DFT results

We ran PBEsol ΔSCF on HSE06 geometries on an N atom (bonded to 2 Al at 1.84 to 1.96 Å and 2 Ga at 1.90 to 1.91 Å; 4.6 Å from the defect's centre; 1.3 Å into the Al0.25Ga0.75N from the interface at the N face (000-1) of Al0.25Ga0.75N) at an N vacancy (charge +2; spin moment 1 μB; 5.8 Å into the Al0.25Ga0.75N from the interface at the N face (000-1) of Al0.25Ga0.75N) in a stack of Si3N4 on polar-face Al0.25Ga0.75N (remark: atoms' shifts narrowly missed their lab check; one small model of the interface; the mean of any spin-split line) and found that its ΔBE(N 1s) vs. the interior average of defect-free Al0.25Ga0.75N is 0.33 eV.
We ran HSE06 on interstitial Ar in Zn2SnO4 (P4122) (remark: the carriers may be the host's own; a lower state may be missing; a further charge may be stable; this method missed its lab check) and found that its lowest stable charge state is 0.00 e.
We ran HSE06 on Hf-site Ta (Ta_{Hf}) in ferroelectric orthorhombic HfO2 (charge 0, spin 1/2, about C1 symmetry, nucleus: Ta with 7 O at 2.02 to 2.25 Å, part of the defect and with the most spin) (remark: transition-metal guests' couplings missed their lab check; much of the isotropic part may be the PAW potential's error; the PAW potential made test molecules' isotropic parts too large; the electron may be partly the host's own; the orbital term is left out, and may be large; the isotropic part lacks core polarization; in a test radical the isotropic part was over 25% off the all-electron value) and found that its isotropic hyperfine coupling constant of ¹⁸¹Ta is -477 MHz.
We ran harmonic transition-state theory on optB88-vdW//rev-vdW-DF2 on the reaction Ir(cod)(Cp)* → Ir(cyclo[CCH2CH2CHCHCH2CH2CH])(Cp)* + H* on Ir(211) (cod: 1,5-cyclooctadiene) (remark: the same calculation in rev-vdW-DF2 missed its lab check on barriers; an adsorbate's ring lies on the surface, and has nearly left its metal; the barrier may be far too high, as the path may not begin at the reactant's lowest pose) and found that its decadic logarithm of the forward rate coefficient in s⁻¹ at 200 °C is 2.2, its decadic logarithm of the forward rate coefficient in s⁻¹ at 300 °C is 4.1 and its decadic logarithm of the forward rate coefficient in s⁻¹ at 400 °C is 5.4.